Computed values

r2SCAN+rVV10 gives C6H8N2O6 [P-1] a splitting of the top two valence bands of 0.00 eV.
r2SCAN+rVV10 predicts that (NH3OH)3PO4 [R3c] has a splitting of the top two valence bands of 0.00 eV.
r2SCAN meta-GGA predicts that cubic perovskite SrZrO3 has a splitting of the top two valence bands of 0.00 eV.
r2SCAN+rVV10 predicts that Ba4GeAs4 [P-43n] has a splitting of the top two valence bands of 0.00 eV.
r2SCAN meta-GGA gives Pb2HgF6 [Immm] a splitting of the top two valence bands of 0.00 eV.
r2SCAN+rVV10 gives SrY2Se4 [Pnma] a splitting of the top two valence bands of 0.05 eV.
r2SCAN+rVV10 gives NH4NaS [R-3m] a splitting of the top two valence bands of 0.00 eV.
r2SCAN+rVV10 gives RbSr3Br7 [C2/m] a splitting of the top two valence bands of 0.24 eV.